In-Ga-O in the amorphous phase (In:Ga at. ratio 1:5), O atom (bonded to 3 Ga at 1.81 to 1.89 Å), no defects, quench #8 by r2SCAN with semicore states (remark: such values missed their lab check; a learned potential made the glass) -> quadrupole coupling C_Q of ¹⁷O 4.88 MHz
ordered Hf0.5Zr0.5O2 (Pc), defect pair of H in an interstitial position and a substitutional Ga impurity at the Hf site (H_i–Ga_Hf), ordered phase of the alloy, minimum-energy defect configuration at each q by r²SCAN (remark: not checked against measurements) -> transition level above valence band (0/-2) 3.48 eV, pressure coefficient of the transition level's height above the valence band (0/-2) 7 meV/GPa, pressure coefficient of the transition level's depth below the conduction band (0/-2) 6 meV/GPa
Ga-Zn-O in the amorphous phase (Ga:Zn at. ratio 2:1), Ga atom (bonded to 5 O at 1.85 to 2.03 Å), no defects, quench #7 by r2SCAN with semicore states (remark: such values missed their lab check; a learned potential made the glass) -> quadrupole coupling C_Q of ⁷¹Ga 16.6 MHz
a-SiO2 bearing 4.1 Si–CH3 groups per nm², one impact of a neutral 25 eV Xe atom, θ_i = 0°, impact parameters 0.98 Å to H (1.2 Å above the top) and 1.54 Å to H (1.4 Å above the top), T = 0 K, depth zero at the host's topmost atom and positive inward by r2SCAN molecular dynamics (remark: one trajectory, not a mean; a learned potential made the glass) -> depth of the projectile (at 1.3 fs) -4.40 Å, depth of the projectile (at 11.8 fs) -3.76 Å, depth of the projectile (at 22.3 fs) -3.13 Å, depth of the projectile (at 34.3 fs) -2.45 Å, depth of the projectile (at 46.3 fs) -1.84 Å, depth of the projectile (at 61.3 fs) -1.18 Å
Ga-Zn-O in the amorphous phase (Ga:Zn at. ratio 1:2), Ga atom (bonded to 4 O; 3.52 Å from the defect) at an O vacancy (charge +2; the missing O was bonded to 1 Ga and 3 Zn; nearest metals Zn at 2.3 Å, Zn at 2.4 Å, Zn at 2.7 Å, Ga at 3.0 Å and Ga at 3.5 Å) by r²SCAN (remark: not checked against measurements; a learned potential made the glass; without the cell's charged background, about 0.2 eV higher per unit of positive charge; with the core hole its sign may differ) -> initial-state Ga 1s binding-energy shift (relative to its element's mean in the defect-free film) 0.29 eV, initial-state Ga 1s binding-energy shift (relative to the same atom without the defect) 0.05 eV
V_Ga near the Al2O3/In0.5Ga0.5As(001) interface with As termination, In0.5Ga0.5As side of interface 2, 2.4 Å in, lower (001) face of In0.5Ga0.5As with As termination against Al2O3, 4 As first neighbours by HSE06 (remark: one site in one model; one charge is only metastable; the defect moves or rebonds away from this site; not converged with the cell's size; this method missed its lab check; includes rebonding) -> vertical level above valence band of In0.5Ga0.5As (charge +2 to +1) 0.93 eV, relaxation energy after the vertical transition (charge +2 to +1) 1.67 eV, mass-weighted displacement ΔQ between the charge states (+2/+1) 35.5 amu^½ Å
the reaction Ru(CH2CHCHCH2)(PhEt)* → Ru(PhEt)* + CH2CHCHCH2* on Ru(10-15) precovered with 1.2 PhEt per nm², 1.69 nm² cell, PhEt: ethylbenzene by harmonic transition-state theory on rev-vdW-DF2 (remark: this method missed its lab check on clean surfaces' barriers; an adsorbate's ring lies on the surface, and has nearly left its metal; the barrier may be too high, as the path starts above the reactants' lowest state; the saddle has no imaginary mode on a rigid slab; may be too fast, as any rise to the separated fragments isn't counted) -> log10 of the forward rate constant in s⁻¹ (200 °C) 5.0, log10 of the forward rate constant in s⁻¹ (300 °C) 6.5, log10 of the forward rate constant in s⁻¹ (400 °C) 7.5
wurtzite GaN (P63mc), B on Ga's site next to Li on Ga's site, charge -1, C1 symmetry, local vibrational mode: the 9th highest of 9, in a phonon gap by r²SCAN (remark: its lab check passed, but had no case like this) -> harmonic wavenumber 365 cm-1, harmonic wavenumber (¹⁰B in place of ¹¹B at the defect's B) 366 cm-1, harmonic wavenumber (⁶Li in place of ⁷Li at the defect's Li) 371 cm-1, harmonic wavenumber (¹⁵N in place of ¹⁴N at an N 1.60 Å from the defect's B) 360 cm-1